Computed values

MnPt in P4/mmm was studied in optB88-vdW (remark: not the ground state), where its average DOS within approximately ±0.2 eV of the Fermi level equals 0.506 states/eV per atom, its average vF equals 5.297 10⁵ m/s, its degree of spin polarisation around EF equals -33.73 % and its largest atomic spin magnetic moment equals 3.792 μ_B. In experiments on it, the ordered moment is 4.3 μB (tetragonal, for Mn, 290 K).